Task: estimate the PBEsol result for the polar Pca2₁ phase of ZrO2 with 6.25 cat.% Zn and 6.25 cat.% W (stress-free cell, one SQS of composition Zr28Zn2W2O64, uniform +P to -P reversal, polar ↔ spacer layers) (remark: not checked against measurements).
Answer: ΔE between final and initial polarization states, E_final − E_initial, with dopants kept on their original sites 7.6 meV per formula unit and half of the polarisation reversal 2P_s along the c-axis 52.9 μC/cm²

Q: What does r²SCAN+rVV10 give for the reaction Si-O + NH3 → Si-NH2 + H-O of one molecule with one Si-O bond in BSG oxide with a 4:15 B-to-Si atomic ratio (simulation cell Si30B8O72) (attack at the Si of one SiO4 unit, 1.61 Å bond taken as typical, leaving O shared by 2 Si with a bridging angle of 153°) (remark: the glass is a bond-switching model)?
A: The ΔZPE‡ relative to the separated gas molecule and glass host is -0.02 eV and the ZPE correction to the reaction energy (from the gas-phase molecule and pristine glass) is 0.08 eV.

Task: estimate the r²SCAN+rVV10 result for isolated Fe atom on substrate-free 1T-HfS2 single layer with a cross-layer S vacancy pair on nearest-neighbour top and bottom sites (remark: not checked against measurements).
Answer: trans-sheet penetration energy barrier measured from the as-landed position 1.59 eV

Q: What does rev-vdW-DF2 give for the reaction Ru(CH3)Cp(CO)2* → Ru(CH3)(CO)2* + (Cp)* on Ru(0001) precovered with 10.1 O per nm² (1.59 nm² cell) (remark: this method missed its lab check on clean surfaces' barriers; DFT didn't follow the whole path)?
A: The forward activation barrier from the adsorbed reactant is 2.23 eV and the transition-state energy relative to the gas-phase reactant is 0.99 eV.

Task: estimate the PW6B95-D3(BJ)//ωB97X-D3(BJ) result for the gas-phase conversion of Hf(N(CH3)2)4 to Hf(N(CH3)2)3(SiHCl2) by SiH2Cl2 with elimination of HN(CH3)2 (remark: not checked against measurements; part of the path wasn't followed, so the barrier may be higher).
Answer: relative enthalpy ΔH of the singlet TS in step 1 of 2 at 298 K (separated reactants as zero) 58.8 kJ/mol

Q: What does HSE06 on r²SCAN geometries give for an In atom (bonded to 5 O; 2.86 Å from the defect) at interstitial H (charge +1; as a hydroxyl; nearest metals Ga at 2.2 Å, Ga at 2.4 Å, Ga at 2.5 Å, In at 2.9 Å and Ga at 3.3 Å) in In-Ga-O in the amorphous phase (In:Ga at. ratio 1:2) (remark: such values missed their lab check, which had only other elements; a learned potential made the glass)?
A: The ¹¹⁵In NQCC (C_Q) is 139 MHz.

Task: estimate the DD-PBE0 on HSE06 geometries result for a Ni dopant on an Al site in AlN (charge +1, spin 1, about C3v symmetry, nucleus: Al with 4 N at 1.89 Å, 5.03 Å from the atom with the most spin) (remark: may be spin-contaminated).
Answer: ²⁷Al quadrupolar coupling constant 0.48 MHz and spin-up minus spin-down electron count in the atom's Voronoi cell 0.002 electrons

Task: estimate the HSE06-D3(BJ)//r²SCAN+rVV10 with a CCSD(T) cluster correction result for the reaction O-In(NMe2)2* + NH3 → O-In(NH2)(NMe2)* + HNMe2 (co-reactant's ligand exchange; following O-H* + In(NMe2)3 → O-In(NMe2)2* + HNMe2; the grafted In is bonded to one O and one OH of the surface) on α-cristobalite SiO2(101) at a hydroxyl coverage of 4.9 nm⁻² (one OH per silanol Si) (simulation cell of area 1.63 nm²) (remark: not checked against measurements; the starting surface has a lower form).
Answer: ΔE_ads of the pre-reaction complex (negative when bound) -0.84 eV, ΔE_rxn (separated reactants → separated products) 0.75 eV, ΔE_rxn from separated reactants to products still adsorbed on the surface -0.58 eV and volatile by-product desorption energy 1.33 eV